Computed values

Compound, System, Functional, Remark, Result
"freestanding ZrO2 membrane with (101) faces and 6 cation layers, derived from the tetragonal P42/nmc polymorph", "indexed on a 3.6 × 3.6 × 5.2 Å cell, bare, doped with 1 Ta for Zr and 1 N for O per 45 Å² cell, dopants in the middle layers", r²SCAN+rVV10, not checked against measurements, Ta solution energy with monoclinic TaON as source and monoclinic ZrO2 as sink 0.667 eV per Ta; magnitude of the doping-induced change in the vacuum-level step 0.10 eV
a free-standing (001) film of 6 cation layers cut from polar orthorhombic (Pca21) Hf0.5Zr0.5O2, "polar axis c, Hf and Zr in alternate planes, 1×2 cell, with 2 × (OH⁻ added on the positive face and H⁺ added on the negative face), doped with 1 Ta for Hf and 1 N for O per 53 Å² cell, dopants in the outermost cation layer at the polarization's negative face", PBEsol on r²SCAN+rVV10 geometries, not checked against measurements, Ta solution energy with monoclinic TaON as source and monoclinic HfO2 as sink -0.490 eV per Ta